Task: estimate the HSE06 result for a C atom (bonded to 4 Si at 1.85 to 2.12 Å; 3.0 Å from the defect's centre; 5.2 Å into the 4H-SiC from the interface) at a C vacancy (charge -2; 3.8 Å into the 4H-SiC from the interface) in a stack of SiO2/4H-SiC(11-20) interface (remark: one small model of the interface).
Answer: IAO partial charge on C in the ground state -1.07 e